r2SCAN run on amorphous InGaZnO4 of low density (4.75 g/cm³), Zn atom (bonded to 4 O; 3.86 Å from the defect) at an O vacancy holding one H (charge -1; as H on metal; the missing O was bonded to 2 In and 1 Zn; nearest metals Zn at 1.8 Å, In at 2.3 Å, In at 2.3 Å, Ga at 3.2 Å and Ga at 3.7 Å) (remark: such values missed their lab check; a learned potential made the glass; metals trap two of the electrons, and in HSE06 such forms are almost never as stable as charge +1) finished: ⁶⁷Zn NQCC (C_Q) = -19.0 MHz, quadrupole asymmetry parameter η = 0.40